| Crystal | Symmetry | System | Functional | Strain perpendicular to the (112̄0) plane [%] |
|---|---|---|---|---|
| alpha-Ta2C | P-3m1 | +0.8% biaxial strain in the (11-20) plane | r2SCAN | -0.510 |